r2SCAN and HSE06 run on FeMo2S4 (space group C2/c) finished: clamped-ion dielectric permittivity ε(∞) = 14.0, ionic part of the relative permittivity = 4.13, refractive index (RI) = 3.74, birefringence magnitude = 1.120, reflectivity below the band gap = 0.335, electronic polarizability = 22.4 Å³ per formula unit